Q: What does DFT-r2SCAN give for BaRu2Ge2 (Fddd)?
A: The plasma frequency along the a axis is 1.7 eV, the plasma frequency along the b axis is 2.0 eV and the ħω_p,c is 1.2 eV.

Q: What does r2SCAN+U give for MgTi2O4 (Imma) (remark: without LO-TO splitting)?
A: The highest optical phonon frequency at Γ is 685 cm⁻¹.

Q: What does DFT-r2SCAN give for CaGeSeO6 (P-31c) (at 600 K)?
A: The cubic-to-harmonic force ratio in percent at classical thermal displacements is 16, the percent 4-phonon contribution to τ⁻¹ of heat-carrying phonons is 6 and the tunnelling contribution as a percentage of thermal conductivity is 8.

Q: What does r2SCAN+rVV10 give for anti-PbCl2-type Rb2Te?
A: The one-dimensional rms displacement of Rb atoms at 298 K is 0.197 Å and the one-dimensional rms displacement of Te atoms at 298 K is 0.178 Å.

Q: What does DFT-r2SCAN give for Ca5Zr3F22 (P21212)?
A: The F_vib including zero-point energy at 50 K is 52 meV/atom, the F_vib including zero-point energy at 100 K is 50 meV/atom, the F_vib including zero-point energy at 200 K is 40 meV/atom, the F_vib including zero-point energy at 298 K is 20 meV/atom, the F_vib including zero-point energy at 600 K is -78 meV/atom and the F_vib including zero-point energy at 1000 K is -265 meV/atom.

Task: estimate the r2SCAN+rVV10 result for SrSnTe2 (P4/mmm).
Answer: theoretical energy band gap 0.56 eV

Q: What does r2SCAN with spin–orbit coupling give for hole transport in LaAgPb (P63mc) (remark: The undoped crystal's own electrons and holes change the coefficient by 10 μV/K or more up to 10²⁰ per cm³ at 300 K, up to 10²⁰ at 600 K and up to 10²⁰ at 900 K, and the second set's often at heavier doping and lower temperature too. Those values, of which some even have their sign reversed, hang on the overlap, and on giving electrons and holes the same relaxation time. r2SCAN can close a real gap)?
A: The maximum power factor per unit relaxation time (PF/τ) at room temperature is 3.2 ×10¹⁰ W/(m K² s), the maximum power factor per unit relaxation time (PF/τ) at 600 K is 11 ×10¹⁰ W/(m K² s) and the maximum power factor per unit relaxation time (PF/τ) at 900 K is 18 ×10¹⁰ W/(m K² s).

Q: What does DFT-r2SCAN give for Cu2ScAlO4 (P-3m1) (at 300 K)?
A: The lattice contribution to the thermal conductivity parallel to a is 15 W/m-K, the κ_ph ∥ b is 15 W/m-K and the phonon thermal conductivity parallel to c is 25 W/m-K.

Q: What does r2SCAN with spin–orbit coupling give for CB electrons in GaSnO(BO3) (Pnma)?
A: The S (300 K, doping 1e+18 cm⁻³) is -677 uV/K, the S (300 K, doping 1e+19 cm⁻³) is -479 uV/K, the S (300 K, doping 1e+20 cm⁻³) is -281 uV/K and the S (300 K, doping 1e+21 cm⁻³) is -91 uV/K.

Q: What does DFT-r2SCAN give for Ba3SrSi8O8N8 (P1) (remark: signs depend on the cell's orientation)?
A: The ionic part of the EO coefficient r53 is -0.46 pm/V, the ionic part of the EO coefficient r31 is -0.34 pm/V, the ionic part of the EO coefficient r61 is -0.40 pm/V, the ionic part of the EO coefficient r21 is -0.14 pm/V, the ionic part of the EO coefficient r51 is -0.23 pm/V and the ionic part of the EO coefficient r62 is 0.03 pm/V.

Task: estimate the r2SCAN+rVV10 result for LiGaBr3 (P21/m).
Answer: one-dimensional rms displacement of Li atoms at 0 K 0.119 Å, one-dimensional rms displacement of Ga atoms at 0 K 0.048 Å and one-dimensional rms displacement of Br atoms at 0 K 0.054 Å

Q: What does HSE06 with spin–orbit coupling give for hole transport in NH4BAsO4F (Cc) (remark: The holes are so heavy that they may hop rather than move in bands, which the calculation assumes)?
A: The S (600 K, doping 1e+18 cm⁻³) is 864 uV/K, the S (600 K, doping 1e+19 cm⁻³) is 666 uV/K, the S (600 K, doping 1e+20 cm⁻³) is 468 uV/K and the S (600 K, doping 1e+21 cm⁻³) is 269 uV/K.